Computed values

* TiNbTa<sub>4</sub>C<sub>6</sub> [C2/m, #12]: HSE12 calculated VBM–CBM gap 0.0 eV
* TiSnTe<sub>4</sub> [P3m1, #156]: HSE06+D3(BJ) calculated VBM–CBM gap 0.0 eV
* MgCd<sub>3</sub>Hg<sub>2</sub>S<sub>6</sub> [P3m1, #156], +1.6% [11-20] uniaxial strain: HSE calculated VBM–CBM gap 1.3 eV
* HfZr<sub>3</sub>O [Pm-3m, #221]: rSCAN calculated VBM–CBM gap 0.0 eV
* Ti<sub>2</sub>Sn<sub>3</sub>S<sub>7</sub>Se<sub>3</sub> [P3m1, #156], +0.75% [11-20] uniaxial strain: revPBE0 (remark: doubtful: the cells may differ in a second way, such as a distortion that only some of them made, so their differences needn't come from the stated change) calculated VBM–CBM gap 1.6 eV
* CH<sub>2</sub>N<sub>4</sub> [P1, #1]: HSE06+D3(BJ) calculated VBM–CBM gap 6.8 eV
* Sc<sub>2</sub>HfO [P6<sub>3</sub>/mmc, #194]: HSE calculated VBM–CBM gap 0.0 eV
* GaB<sub>2</sub>P<sub>3</sub> [P3m1, #156]: evGW@r2SCAN calculated VBM–CBM gap 1.0 eV
* tetragonal zircon BiVO<sub>4</sub>: HSE calculated VBM–CBM gap 3.8 eV
* Ba<sub>2</sub>AlNbO<sub>6</sub> [Fm-3m, #225], +1.2% [111] uniaxial strain: r²SCAN calculated VBM–CBM gap 3.4 eV
* TlHF<sub>2</sub> [R-3m, #166]: GGA-PBEsol calculated VBM–CBM gap 3.7 eV
* In<sub>2</sub>Ga<sub>3</sub>AlAs<sub>6</sub> [P3m1, #156]: GGA-PBEsol (remark: doubtful: the gap is so narrow that the bands may be crossed or inverted) calculated VBM–CBM gap 0.0 eV